α-quartz SiO2(0001) with 9.7 geminal silanols per nm², after replacing 0.7 OH per nm² by F, 1.44 nm² cell / r²SCAN+rVV10 (remark: from a provisional projection) / mean ICOHP per F–Si bond, added F with 1 Si neighbours: -8.74 eV / ICOBI_avg (F–Si) for added F with 1 F–Si bonds: 0.64
the gas-phase reaction SnMe3(OtBu) → SnMe3(OH) + Me2C=CH2 / transition-state theory on ωB97M-V//PBE0-D3(BJ) (remark: not checked against measurements) / log10 k_uni (s⁻¹) in the high-pressure limit at 200 °C: -14.0 / log10 k_uni (s⁻¹) in the high-pressure limit at 300 °C: -9.2 / log10 k_uni (s⁻¹) in the high-pressure limit at 400 °C: -5.7
amorphous MoO3 with 4.1 OH per nm² (a model of molybdenum's native oxide), carrying the product of O-H* + MoO2Cl2 → O-MoO2Cl* + HCl, reaction MoO2Cl* + H2 → MoHOCl(OH)*, 1.46 nm² cell, gas at 10 Pa / transition-state theory on r²SCAN+rVV10 (remark: not checked against measurements; one patch of a glass that a learned potential made; the precursor's own reaction is doubtful) / log10 of the first-order pre-exponential factor for reaction of the adsorbed species in s⁻¹ at 250 °C: 9.2 / log10 of the forward rate constant from the adsorbed state (s⁻¹) at 250 °C: -4.5
Si–Ge bond cleavage in SiH2(GeH3)-GeH3 (a cluster model of SiGe) by H3PO4 in aqueous solution, 3 additional explicit water molecules, 1 M etchant, direct pathway without adduct formation / ωB97M-V/SMD//B3LYP-D4 (remark: this method missed its lab check) / ΔG of the reactant complex vs. separated reactants (25 °C): 30.4 kJ/mol / free energy of TS1 (forming Si-O, breaking Si-Ge) relative to isolated reactants at 25 °C: 114.2 kJ/mol / relative Gibbs energy ΔG of the intermediate (bond cleaved, incoming group bound to the central atom, 25 °C, separated reactants as zero): 106.3 kJ/mol / G(product complex) − G(separated reactants) at 25 °C: -32.1 kJ/mol